Simulation summary

When Lu₄Pd₃ (I4/mmm) (compare: mixture) is calculated with DFT-PBEsol, the GGA-PBEsol atomic volume is 20.92 Å3/atom and the E_f (PBEsol) is -0.752 eV per atom.